Computed values

crystal	case	functional	remark	activation barrier from the separately adsorbed reactants [eV]
the reaction Ru(tmm)(CO)3* + O* → Ru(CO)3* + CH2C(CH2)CH2O* on Ru(10-15)	tmm: trimethylenemethane	RPBE//rev-vdW-DF2	the saddle is only one stage's, and another may be higher; a much lower path may exist; DFT didn't follow the whole path	3.20
surface step CH3C(CH2)CH3* + O* → CH3C(CH2)CH2* + OH* on the (321) face of molybdenum	-	r2SCAN+rVV10//rev-vdW-DF2	the same calculation in rev-vdW-DF2 missed its lab check	1.22
cyclo[C(CH2CH3)(O)CHCHCHCH]_ad + O_ad → cyclo[C(CH2CH3)(O)CHCCHCH]_ad + OH_ad on the (211) surface of Rh	-	RPBE//rev-vdW-DF2	a lower minimum lies just before the saddle	1.12
reaction Al(C2H5)3* + Ti(N(CH3)2)2Cl2* → Al(C2H5)3Cl* + Ti(N(CH3)2)2Cl* on Al-terminated γ-TiAl(110)	-	optB88-vdW//rev-vdW-DF2	the same calculation in rev-vdW-DF2 missed its lab check; close to its periodic image, so may depend on the cell's size; further bonds break past the saddle	0.80